compound, space group, case, functional, Einstein frequency along the stiffest axis (all other atoms fixed) [cm⁻¹], Einstein wavenumber along the intermediate principal axis (all other atoms fixed) [cm⁻¹], single-atom vibrational frequency in the softest direction with all other atoms frozen [cm⁻¹]
α-quartz SiO2, P3221, "C on Si's site, charge 0, C2 symmetry, atom: the defect's C, with 4 O as neighbours", DFT (r2SCAN), 978, 925, 923
4H-silicon carbide, -, "defect pair of a Ga-for-Si substitution and a H interstitial defect, 4H polytype, charge 0, C1 symmetry, atom: the defect's H, with 1 C and 1 Ga as neighbours", DFT (r2SCAN), 2865, 1259, 605
monoclinic HfO2, P21/c, "C on O's site next to Sr on Hf's site, charge -1, at a 3-fold site of O, C1 symmetry, atom: the defect's C, with 1 O and 2 Hf as neighbours", DFT (r2SCAN), 793, 566, 379
silicon, -, "defect pair of substitutional C and a N interstitial defect, charge -1, Cs symmetry, atom: the defect's C, with 4 Si as neighbours", DFT (r2SCAN), 670, 566, 533